{"compound": "(2×1)-reconstructed Ge(100) carrying one H on every dimer atom and 2.3 adsorbed HCl/nm²", "system": "1.28 nm² cell", "method": "r2SCAN+rVV10", "remark": "a rebuilt layer, which a real surface needn't reach; from a provisional projection", "mean Cl-Ge ICOHP (added Cl bonded to 1 Ge) [eV]": -6.08, "mean Cl-Ge bond order ICOBI (added Cl bonded to 1 Ge)": 0.86}